Simulation summary

ordered BaHf0.5Zr0.5N2 [P4mm] by MACE-MPA-0 (machine-learned potential) => arithmetic mean of the Voigt and Reuss shear moduli 37.32 GPa, modulus of elasticity (Hill average) 100.3 GPa, elastic constant C11 145.8 GPa, elastic constant C12 120.6 GPa, elastic constant C13 74.65 GPa, elastic constant C33 143.1 GPa